Calculated properties

* InGaZnO4 in a low-density amorphous state at 4.75 g/cm³, O atom (bonded to 1 Ga and 3 Zn; to 1 Ga and 2 Zn without the defect; 3.58 Å from the defect) at interstitial H (charge -1; as a hydroxyl; nearest metals Zn at 2.6 Å, Zn at 2.7 Å, In at 3.0 Å, Ga at 3.5 Å and In at 3.8 Å): LAK on r2SCAN geometries (remark: such values missed their lab check; a learned potential made the glass; the structure isn't a minimum in HSE06; metals trap two of the electrons, and in HSE06 such forms are almost never as stable as charge +1; includes a lasting rearrangement of the glass) quadrupole coupling C_Q of ¹⁷O -3.17 MHz
* amorphous In-Ga-Zn-O (In:Ga:Zn = 10:1:1), O atom (bonded to 4 In; 2.60 Å from the defect) at an O vacancy holding one H (charge +1; as H on metal; the missing O was bonded to 4 In; nearest metals In at 2.1 Å, In at 2.1 Å, In at 2.5 Å, In at 2.9 Å and Zn at 3.7 Å): r²SCAN (remark: such values missed their lab check; a learned potential made the glass) quadrupole coupling C_Q of ¹⁷O 1.91 MHz, field-gradient asymmetry η 0.49
* gallium zinc oxide (amorphous, 1 Ga per 5 Zn), O atom (of a hydroxyl; neighbours Zn at 1.99 Å (which has 4 O), Zn at 2.03 Å (4 O), Zn at 2.31 Å (5 O); H at 0.966 Å; 0.97 Å from the defect) at an O vacancy holding two H (charge +2; as one H on metal and a hydroxyl; the missing O was bonded to 4 Zn; nearest metals Zn at 1.9 Å, Zn at 1.9 Å, Zn at 2.3 Å, Zn at 2.9 Å and Zn at 3.1 Å): r²SCAN (remark: such values missed their lab check; a learned potential made the glass) quadrupole coupling C_Q of ¹⁷O -6.92 MHz, field-gradient asymmetry η 0.71
* amorphous In-Ga oxide (In:Ga = 1:5), O atom (bonded to 3 Ga at 1.86 to 1.89 Å), defect-free, quenched sample 7: LAK on r2SCAN geometries (remark: such values missed their lab check; a learned potential made the glass) quadrupole coupling C_Q of ¹⁷O 4.15 MHz
* indium zinc oxide (amorphous, 1 In per 2 Zn), O atom (neighbours Zn at 1.97 Å (which has 4 O), Zn at 2.06 Å (5 O), In at 2.17 Å (6 O), Zn at 2.41 Å (4 O); 2.59 Å from the defect) at an O vacancy with one H 2.6 Å away (charge -1; as H on metal; the missing O was bonded to 2 In and 1 Zn; the metals nearest to the vacant site are Zn at 1.7 Å, In at 1.7 Å, In at 1.9 Å, In at 3.2 Å and Zn at 3.7 Å): HSE06 on r2SCAN geometries (remark: such values missed their lab check; a learned potential made the glass; metals trap two of the electrons, and in HSE06 such forms are almost never as stable as charge +1) quadrupole coupling C_Q of ¹⁷O -3.27 MHz, field-gradient asymmetry η 0.82
* amorphous In-Ga-Zn-O (In:Ga:Zn = 5:1:6), O atom (bonded to 1 Ga and 3 Zn; to 1 Ga and 2 Zn without the defect; 2.56 Å from the defect) at an O vacancy holding one H (charge -1; as H on metal; the missing O was bonded to 1 In, 1 Ga and 2 Zn; nearest metals Ga at 1.5 Å, Zn at 1.9 Å, In at 2.0 Å, Zn at 2.7 Å and Zn at 2.8 Å): LAK on r2SCAN geometries (remark: such values missed their lab check; a learned potential made the glass; it may ionize in a larger cell; metals trap two of the electrons, and in HSE06 such forms are almost never as stable as charge +1) quadrupole coupling C_Q of ¹⁷O -1.57 MHz
* indium zinc oxide (amorphous, 1 In per 1 Zn), O atom (bonded to 4 In at 2.05 to 2.35 Å), defect-free, quenched sample 6: r2SCAN with semicore states (remark: such values missed their lab check; a learned potential made the glass) quadrupole coupling C_Q of ¹⁷O 1.98 MHz
* amorphous In-Ga-Zn-O (In:Ga:Zn = 1:4:1), O atom (bonded to 1 In and 2 Ga; 2.74 Å from the defect) at an O vacancy (charge 0; the missing O was bonded to 3 Ga and 1 Zn; nearest metals Ga at 1.4 Å, Ga at 1.8 Å, Ga at 2.4 Å, Zn at 2.5 Å and Ga at 3.7 Å): LAK on r2SCAN geometries (remark: such values missed their lab check; a learned potential made the glass) quadrupole coupling C_Q of ¹⁷O 3.49 MHz
* amorphous Ga-Zn oxide (Ga:Zn = 2:1), O atom (bonded to 3 Ga at 1.87 to 1.92 Å), defect-free, quenched sample 6: r2SCAN with semicore states (remark: such values missed their lab check; a learned potential made the glass) quadrupole coupling C_Q of ¹⁷O 6.69 MHz
* amorphous In-Ga-Zn-O (In:Ga:Zn = 2:3:1), O atom (bonded to 2 In, 1 Ga and 1 Zn; 3.58 Å from the defect) at interstitial H (charge +1; as a hydroxyl; nearest metals Ga at 2.5 Å, Zn at 2.6 Å, Zn at 2.8 Å, In at 2.9 Å and In at 2.9 Å): HSE06 on r2SCAN geometries (remark: such values missed their lab check; a learned potential made the glass) quadrupole coupling C_Q of ¹⁷O -2.37 MHz
* amorphous In-Ga-Zn-O (In:Ga:Zn = 3:2:1), O atom (bonded to 3 In and 1 Zn; 3.88 Å from the defect) at interstitial H (charge +1; as a hydroxyl; nearest metals Ga at 2.5 Å, In at 2.6 Å, Ga at 2.6 Å, In at 2.7 Å and In at 2.8 Å): HSE06 on r2SCAN geometries (remark: such values missed their lab check; a learned potential made the glass) quadrupole coupling C_Q of ¹⁷O 2.93 MHz
* gallium zinc oxide (amorphous, 5 Ga per 1 Zn), O atom (bonded to 2 Ga and 1 Zn at 1.87 to 1.98 Å), defect-free, quenched sample 8: r2SCAN with semicore states (remark: such values missed their lab check; a learned potential made the glass) quadrupole coupling C_Q of ¹⁷O -2.83 MHz
* amorphous Ga-Zn oxide (Ga:Zn = 1:1), O atom (bonded to 1 Ga and 3 Zn at 1.92 to 2.00 Å), defect-free, quenched sample 3: LAK on r2SCAN geometries (remark: such values missed their lab check; a learned potential made the glass) quadrupole coupling C_Q of ¹⁷O -1.81 MHz
* indium zinc oxide (amorphous, 2 In per 1 Zn), O atom (of a hydroxyl; neighbours Zn at 1.96 Å (which has 4 O), In at 2.12 Å (6 O); H at 0.990 Å; 0.99 Å from the defect) at interstitial H (charge -1; as a hydroxyl; nearest metals In at 2.5 Å, Zn at 2.5 Å, In at 2.6 Å, In at 2.7 Å and In at 3.0 Å): HSE06 on r2SCAN geometries (remark: such values missed their lab check; a learned potential made the glass; it may ionize in a larger cell; metals trap two of the electrons, and in HSE06 such forms are almost never as stable as charge +1; the sign means little, as η is near 1) quadrupole coupling C_Q of ¹⁷O -4.10 MHz, field-gradient asymmetry η 0.96
* amorphous In-Ga-Zn-O (In:Ga:Zn = 1:3:6), O atom (bonded to 4 Zn; 3.71 Å from the defect) at an O vacancy (charge +2; the missing O was bonded to 2 Ga and 1 Zn; nearest metals Ga at 1.6 Å, Ga at 2.0 Å, Zn at 2.4 Å, Ga at 3.3 Å and Zn at 3.3 Å): HSE06 on r2SCAN geometries (remark: such values missed their lab check; a learned potential made the glass; includes a lasting rearrangement of the glass) quadrupole coupling C_Q of ¹⁷O 2.09 MHz
* amorphous In-Ga-Zn-O (In:Ga:Zn = 4:1:1), O atom (bonded to 2 In and 2 Ga; to 1 In and 2 Ga without the defect; 3.52 Å from the defect) at an O vacancy (charge 0; the missing O was bonded to 4 In; nearest metals In at 2.0 Å, In at 2.1 Å, In at 2.5 Å, In at 2.7 Å and Ga at 3.4 Å): HSE06 on r2SCAN geometries (remark: such values missed their lab check; a learned potential made the glass) quadrupole coupling C_Q of ¹⁷O 4.68 MHz
* indium gallium oxide (amorphous, 1 In per 2 Ga), O atom (bonded to 3 In; 3.09 Å from the defect) at an O vacancy holding two H (charge +2; as one H on metal and a hydroxyl; the missing O was bonded to 1 In and 2 Ga; nearest metals Ga at 1.9 Å, In at 2.2 Å, Ga at 2.5 Å, Ga at 2.8 Å and Ga at 3.6 Å): r²SCAN (remark: such values missed their lab check; a learned potential made the glass) quadrupole coupling C_Q of ¹⁷O 4.91 MHz, field-gradient asymmetry η 0.17
* amorphous Ga-Zn oxide (Ga:Zn = 1:2), O atom (bonded to 3 Ga; 3.81 Å from the defect) at an O vacancy (charge 0; the missing O was bonded to 2 Ga and 1 Zn; nearest metals Zn at 1.5 Å, Ga at 1.9 Å, Ga at 2.4 Å, Ga at 2.9 Å and Zn at 3.2 Å): HSE06 on r2SCAN geometries (remark: such values missed their lab check; a learned potential made the glass; includes a lasting rearrangement of the glass) quadrupole coupling C_Q of ¹⁷O 4.74 MHz
* non-crystalline Ga2O3, O atom (neighbours Ga at 1.90 Å (which has 4 O), Ga at 1.94 Å (4 O), Ga at 1.98 Å (5 O); 1.47 Å from the defect) at an O vacancy (charge +2; the missing O was bonded to 4 Ga; nearest metals Ga at 2.1 Å, Ga at 2.1 Å, Ga at 2.3 Å, Ga at 2.4 Å and Ga at 3.1 Å): LAK on r2SCAN geometries (remark: such values missed their lab check; a learned potential made the glass) quadrupole coupling C_Q of ¹⁷O 5.52 MHz, field-gradient asymmetry η 0.58
* amorphous In-Ga-Zn-O (In:Ga:Zn = 3:1:1), O atom (bonded to 1 In, 1 Ga and 1 Zn; 3.49 Å from the defect) at an O vacancy with one H 3.6 Å away (charge -1; as H on metal; the missing O was bonded to 3 In; the metals nearest to the vacant site are Ga at 1.7 Å, In at 1.7 Å, In at 2.3 Å, In at 3.1 Å and In at 3.1 Å): r²SCAN (remark: such values missed their lab check; a learned potential made the glass; it may ionize in a larger cell; metals trap two of the electrons, and in HSE06 such forms are almost never as stable as charge +1) quadrupole coupling C_Q of ¹⁷O 5.20 MHz, field-gradient asymmetry η 0.52
* amorphous In2O3, O atom (bonded to 4 In at 2.07 to 2.21 Å), defect-free, quenched sample 6: r2SCAN with semicore states (remark: such values missed their lab check; a learned potential made the glass) quadrupole coupling C_Q of ¹⁷O 1.05 MHz
* indium gallium oxide (amorphous, 2 In per 1 Ga), O atom (bonded to 3 In and 1 Ga at 1.86 to 2.31 Å), defect-free, quenched sample 8: r2SCAN with semicore states (remark: such values missed their lab check; a learned potential made the glass) quadrupole coupling C_Q of ¹⁷O -2.60 MHz
* indium gallium oxide (amorphous, 3 In per 1 Ga), O atom (bonded to 3 In; 2.37 Å from the defect) at an O vacancy with one H 2.3 Å away (charge -1; as H on metal; the missing O was bonded to 3 In; the metals nearest to the vacant site are In at 1.3 Å, In at 2.0 Å, In at 2.5 Å, In at 3.7 Å and In at 3.8 Å): r²SCAN (remark: such values missed their lab check; a learned potential made the glass; the structure isn't a minimum in HSE06; it may ionize in a larger cell; metals trap two of the electrons, and in HSE06 such forms are almost never as stable as charge +1) quadrupole coupling C_Q of ¹⁷O 3.78 MHz, field-gradient asymmetry η 0.58
* amorphous In-Zn oxide (In:Zn = 1:3), O atom (bonded to 3 In at 2.03 to 2.10 Å), defect-free, quenched sample 7: r2SCAN with semicore states (remark: such values missed their lab check; a learned potential made the glass) quadrupole coupling C_Q of ¹⁷O 3.86 MHz
* indium zinc oxide (amorphous, 5 In per 1 Zn), O atom (bonded to 4 In; 2.87 Å from the defect) at an O vacancy (charge 0; the missing O was bonded to 1 In and 2 Zn; nearest metals Zn at 1.6 Å, Zn at 1.6 Å, In at 1.8 Å, In at 3.1 Å and In at 3.6 Å): HSE06 on r2SCAN geometries (remark: such values missed their lab check; a learned potential made the glass) quadrupole coupling C_Q of ¹⁷O -1.60 MHz
* amorphous In-Ga-Zn-O (In:Ga:Zn = 1:2:1), O atom (bonded to 1 In, 2 Ga and 1 Zn; 2.75 Å from the defect) at interstitial H (charge -1; as H on metal; nearest metals In at 1.7 Å, Ga at 2.5 Å, Ga at 3.1 Å, Ga at 3.1 Å and In at 3.2 Å): LAK on r2SCAN geometries (remark: such values missed their lab check; a learned potential made the glass; usually not the lowest form at this charge) quadrupole coupling C_Q of ¹⁷O 4.50 MHz
* amorphous In-Ga-Zn-O (In:Ga:Zn = 1:1:2), O atom (bonded to 2 In and 2 Zn at 1.96 to 2.54 Å), defect-free, quenched sample 7: LAK on r2SCAN geometries (remark: such values missed their lab check; a learned potential made the glass) quadrupole coupling C_Q of ¹⁷O 1.90 MHz
* amorphous In-Ga-Zn-O (In:Ga:Zn = 1:3:2), O atom (bonded to 2 Ga and 1 Zn; 2.78 Å from the defect) (the lower in coupling of 2 such) at interstitial H (charge +1; as a hydroxyl; nearest metals Ga at 2.3 Å, Ga at 2.4 Å, Zn at 2.5 Å, Zn at 2.9 Å and Ga at 3.1 Å): LAK on r2SCAN geometries (remark: such values missed their lab check; a learned potential made the glass; includes a lasting rearrangement of the glass) quadrupole coupling C_Q of ¹⁷O 5.35 MHz